First-principles data

VFe2Cu in I-4m2, tetragonal, constrained to the VCuPd2 lattice by DFT-r2SCAN (remark: doubtful) -> density of states N(E) averaged over approximately EF ± 0.2 eV 0.707 states/eV per atom, mean magnitude of the group velocity on the Fermi surface 2.858 10⁵ m/s, spin polarisation in the vicinity of the Fermi level -32.80 %, largest atomic spin magnetic moment 2.915 μB